Computed values

PET-OMat-S (machine-learned potential) predicts that half-Heusler ZrPtGe (on the lattice of TiPtGe) (remark: without LO-TO splitting) has a highest zone-center phonon of 245 cm⁻¹.

GGA-PBE gives hexagonal MoSSe [P-6m2] an electron effective mass of 0.65 electron masses.

PBE+D3(BJ) predicts that monoclinic Mg₂GeO₂Te₂ [Cm] (remark: doubtful: it includes the strain energy of another functional's geometry) has a formation energy of -1.18 eV per atom.

r²SCAN gives tetragonal Pb₂SnTiO₆ [P4mm] (+1% biaxial strain in the (001) plane) an energy relative to the unstrained cell of 1.929 meV/atom and a mean in-plane stress, positive in tension of 2.383 GPa.

GGA-PBEsol predicts that Ba2BiTaO6 [R-3] (-1.5% biaxial strain in the (10-10) plane) has a volume of 15.4 Å³ per atom.

Tersoff (force field) gives monoclinic silicon dioxide (SiO₂) [C2] (-1% biaxial strain in the (001) plane) an energy relative to the unstrained cell of 1.277 meV/atom and a mean in-plane stress, positive in tension of -1.081 GPa.

LAK gives ZrN [Fm-3m] (on the lattice of NbN) a density of states within about 0.2 eV of the Fermi level of 0.294 states/eV per atom and a mean Fermi velocity of 11.20 10⁵ m/s.

AM05 predicts that B19 TiPd [Pmma] has a density of states within about 0.2 eV of the Fermi level of 1.187 states/eV per atom, a mean Fermi velocity of 2.896 10⁵ m/s and an energy relative to the CsCl type structure of -94.21 meV/atom.

GGA-PBE predicts that monoclinic MgHfSi₂O₇ [C2] has a density of 4.755 g/cm³, a mean distance to the nearest neighbour of 1.718 Å, a lattice constant a of 6.579 Å, a lattice constant b of 8.513 Å, a lattice constant c of 4.761 Å and a β of the conventional cell of 103.7 °.

LDA predicts that tetragonal IrRhNiAl₃ [P4mm] has a calculated band gap of 0.00 eV.

TPSS predicts that rhombohedral HfMoCN [R3m] (remark: doubtful: it includes the strain energy of another functional's geometry) has a formation energy of -0.83 eV per atom.

r2SCAN+SOC gives rhombohedral LiBiO₂ [R-3m] a calculated smallest direct gap of 1.457 eV.